Computed values

monoclinic lithium nickel oxide(100) surface [C2/m], slab thickness = 4.7 Å
functional: LDA
maximum site-projected spin moment: 0.598 Bohr magnetons

rhombohedral BiSbSe2Te [R3m], two-dimensional (2D) nanosheet, 1L nanosheet
functional: PBE+D3(BJ)
energy of cleavage: 0.4 J/m²

CoCuGaAs [Pmn21], (010) surface, 17.3 Å film
functional: PBEsol
density of electronic states g(E) within roughly 0.2 eV on either side of the Fermi level: 0.541 states/eV per atom

cubic TaNbCo4 [F-43m], neutral vacant Co site, 24-atom host supercell, chemical potentials taken from the elemental phases
functional: PBEsol
formation energy E_f: 2.3 eV

trigonal TaMoCN(11-20) surface [P3m1], slab thickness = 5.9 Å
functional: r2SCAN+SOC
remark: doubtful: it includes the strain energy of another functional's geometry
surface energy per unit area: 2.5 J/m²

NaPF6 [Fm-3m], (001) surface, 7.8 Å film
functional: PET-MAD-S 1.6 (machine-learned potential)
surface energy per unit area: 0.2 J/m²

orthorhombic Hf2ZrTaSi8 [C222]
functional: r2SCAN
remark: doubtful: it includes the strain energy of another functional's geometry
ΔH_f: -0.5 eV atom⁻¹

In2Si2O7 [C2/m], (110) surface, 15.6 Å film
functional: HSE06@PBE
conduction band minimum below the vacuum level: 4.5 eV

monoclinic W6MoN7 [Cm], neutral vacant N site (site 4 of 7), simulation box of 42 atoms
functional: r2SCAN
density of electronic states g(E) within roughly 0.4 eV on either side of the Fermi level: 0.449 states/eV per atom

trigonal WSeTe [P-3m1], two-dimensional (2D) nanosheet, 2 monolayers
functional: rev-vdW-DF2
conduction band minimum below the vacuum level: 4.3 eV

orthorhombic Ba6SiGeI4 [Fdd2]
functional: PBE
lowest optical phonon frequency at Γ (imaginary shown as negative): 26.03 cm^-1

tetragonal AuGaGeSe4 [I-4]
functional: PBE+D3
computed widest band gap in the vicinity of the Fermi level: 0.548 eV
computed energy of the lowest unoccupied state relative to the highest occupied state: 0.548 eV

Cu3Ni [Pm-3m]
functional: CHGNet 0.3.0 (machine-learned potential)
mixing energy relative to Ni and Cu in the Fm-3m structure: 13.98 meV per atom

ZrSnSe4 [C2/m], neutral Zr vacancy, 36-atom cell, from the pure elements
functional: r2SCAN+rVV10
remark: doubtful: it includes the strain energy of another functional's geometry
formation energy E_f: 8.2 eV

triclinic SiGe3N4O2 [P1]
functional: PBEsol
mass density: 4.156 g/cc
avg. NN distance r_NN: 1.735 Å
lattice parameter a: 5.058 Å
lattice constant b: 5.430 Å
c-axis lattice parameter: 5.434 Å
average distance between Si and its 4 nearest neighbours: 1.708 Å

tetragonal BaAg2As2 [I4/mmm], neutral vacant Ba site, 25-atom host supercell, chemical potentials taken from the elemental phases
functional: PBE
formation energy E_f: 3.1 eV

orthorhombic cobalt ditelluride(010) surface [Pnnm], slab thickness = 15.7 Å
functional: PBE
remark: doubtful
maximum site-projected spin moment: 0.002 Bohr magnetons

monoclinic NbW3S7Se [Pm], neutral vacant S site (site 1 of 7), simulation box of 24 atoms
functional: PBE+D3(BJ)
mean outward NN displacement Δr around the defect: -0.049 Å
maximum change in position of a host atom: 0.082 Å

orthorhombic cobalt monoboride(100) surface [Pnma], slab thickness = 10.2 Å
functional: LDA
remark: doubtful: it includes the strain energy of another functional's geometry
surface energy per unit area: 3.7 J/m²

rhombohedral Ga5P2As3(11-20) surface [R3m], slab thickness = 8.0 Å
functional: PBE+D3
E_vac − E_VBM: 5.0 eV

hexagonal WSSe [P-6m2], vanadium atom occupying a W lattice site (next to 6 Se), substitution level 1/12
functional: PET-OMat-S+D3(BJ) (machine-learned potential)
substitution energy E_sub: -0.5 eV

trigonal HfSnS3Se [P3m1], neutral vacant S site (site 1 of 3), 24-atom host supercell, chemical potentials taken from the elemental phases
functional: PBE
remark: doubtful: it includes the strain energy of another functional's geometry
formation energy E_f: 1.4 eV

Ruddlesden–Popper Sr3Ti2O7 [I4/mmm], La atom occupying a Sr lattice site (12-fold site), substitution level 1/6
functional: LDA
remark: doubtful: the moment doesn't fit the electron count, so bands are partly filled on this k-mesh
total spin moment per cell: 0.502 Bohr magnetons
maximum site-projected spin moment: 0.107 Bohr magnetons

KCo2SbAs [I4mm]
functional: SevenNet-0 (machine-learned potential)
Hill shear modulus: 15.74 GPa
aggregate Young's modulus Y (VRH): 41.76 GPa
single-crystal elastic constant C11: 71.20 GPa
single-crystal elastic constant C12: 33.40 GPa
single-crystal elastic constant C13: 31.10 GPa
single-crystal elastic constant C33: 42.17 GPa